formula & symmetry & system & functional & remark & result & experiment \\
\hline
MgZn5O6 & P31m & - & PBE & without LO-TO splitting & highest zone-center phonon 518 cm-1 & - \\
ordered Zr0.4Ti0.6N & C2/m, monoclinic & (001) face, d_slab = 4.9 Å & PBE & - & density of states within about 0.2 eV of the Fermi level 0.411 states/eV per atom & - \\
TlGaSeTe & P3m1, trigonal & freestanding sheet, 2-layer & LDA & doubtful & electron affinity 5.33 eV & - \\
NiCdSn2 & P-3m1 & - & PET-OMat-S (machine-learned potential) & without LO-TO splitting & highest zone-center phonon 182 cm-1 & - \\
Mg4ZnO5 & C2/m & - & rigid-ion Morse (force field) & without LO-TO splitting & highest zone-center phonon 665 cm-1 & - \\
NbW2 & I4/mmm & (100) surface, 4.8 Å film & PBEsol & - & density of states within about 0.2 eV of the Fermi level 1.564 states/eV per atom & - \\
orthorhombic magnesium silicon nitride & Pna2_1, orthorhombic & substitutional B impurity at the Si site, doped with 25% boron & PBE & - & lattice constant a 5.241 Å; lattice constant b 6.433 Å; lattice constant c 4.947 Å; mean distance from the doped site to its 4 nearest neighbours 1.606 Å; change in volume per atom -4.023 % & - \\
LiBiO3 (lithium bismuthate) & R-3, rhombohedral & - & PBE & - & calculated band gap 1.14 eV & LiBiO3 (Pccn): band gap 1.63 eV \\
AlB2 (aluminium diboride) & P6/mmm, hexagonal & substitutional Fe impurity at the Al site, site fraction 1/8 & r2SCAN & - & substitution energy 0.24 eV & - \\
Cd2GaTaP4 & Pmm2, orthorhombic & substitutional Ge impurity at the P site (next to 2 Cd and 2 Ta), site fraction 1/16 & PET-OMat-S (machine-learned potential) & - & substitution energy 1.64 eV & - \\
LaYTaNbO8 & P2 & - & PBE & - & calculated band gap 3.48 eV & - \\
corundum-type gallia & - & (0001) face, d_slab = 6.7 Å & HSE06@PBE & - & calculated smallest direct gap 4.816 eV & bulk Ga2O3 (α (corundum), R-3c): smallest direct gap 5.3 eV \\